When selenium (C2/m) (at 1 GPa) is calculated with HSE06+D3(BJ) (remark: doubtful: it relaxed to a cell whose proportions differ from the given one's by over 8%), the lowest optical phonon at the zone centre (negative if imaginary) is 109.9 cm⁻¹.
When indium monosulfide (Pnnm) (+1.6% biaxial strain in the (001) plane) is calculated with PBEsol (remark: doubtful: it relaxed to a cell whose proportions differ from the given one's by over 8%), the energy relative to the unstrained cell is 2.965 meV/atom and the mean in-plane stress, positive in tension is 1.377 GPa.